Calculated properties

crystal & space group & system & functional & remark & result \\
\hline
SiH$_3$SiHSiH$_3$ adsorbed on the N(CH$_3$)$_2$-precovered Si-terminated TaSi$_2$(10$\bar{1}$2) surface (3.9 N(CH$_3$)$_2$/nm²) & - & 1.53 nm² cell & rev-vdW-DF2 & the layer rearranges into a higher form than its reference, and a lower one may exist; an adsorbed state may be short-lived & net Bader charge on the adsorbate -0.71 e; work function change on adsorption 0.29 eV; highest harmonic wavenumber of the adsorbate 2143 cm-1 \\
reaction Ru(dmbd)* → Ru(CH3C(CH)C(CH2)CH3)* + H* on Ru/Si-terminated CsCl-type RuSi(110) precovered with 14.4 Si per nm² & - & 0.97 nm² cell, dmbd: 2,3-dimethylbutadiene & r²SCAN+rVV10//rev-vdW-DF2 & the same calculation in rev-vdW-DF2 missed its lab check on clean surfaces' barriers; the surface itself rearranges; an adsorbed state may be short-lived; the barrier may be too high, as the path starts above the reactants' lowest state; the layer rearranges into a higher form than its reference, and a lower one may exist; the barrier may be too low, as DFT didn't follow the whole path & reverse activation barrier from the separately adsorbed products 1.39 eV \\
ruthenium metal (Ru) & P6$_3$/mmc, #194 & periodically ordered alloy containing 1 Al_Ru per 16 Ru lattice sites, neutral Ru15Al cell of symmetry P-6m2 & DFT (PBEsol) & - & mean lattice constant a (of the host's cell) 2.693 Å; mean lattice constant c (of the host's cell) 4.258 Å \\
Ga vacancy with added H near the interface of amorphous SiO2 on β-Ga2O3(-201) & - & 2.5 Å into the β-Ga2O3 from interface 1 & HISS & one site in one model; includes a wider rearrangement of the stack; not checked against measurements & passivation reaction energy (negative if exothermic) exchanging atoms with H2 molecules (Fermi level at mid-gap of β-Ga2O3) -1.62 eV \\